According to r2SCAN, TiSTe in P3m1, no. 156 has a DOS within ~0.2 eV of E$_F$ of 0.382 states/eV per atom.
According to r2SCAN+D3(BJ), CCl$_4$ in C2/c, no. 15 (at 8 GPa) has a V/N of 18 A^3/atom.
At the PBEsol level, Fe$_2$V$_2$O$_7$ in C2/c, no. 15 shows a formation energy from the elements of -1.9 eV/atom.
At the rev-vdW-DF2 level, HP1-SiS$_2$ in P2$_1$/c, no. 14 shows a calculated direct gap E$_g$,dir of 3.061 eV.